First-principles data

[r2SCAN meta-GGA] Ba6Tc2ON6 (R-3): maximum ρλ over the transport axes = 146 ×10⁻¹⁶ Ω m², degree of transport spin polarisation = 100 %
[r2SCAN meta-GGA] MnPd₅S (P4/mmm): maximum ρλ over the transport axes = 23.0 ×10⁻¹⁶ Ω m²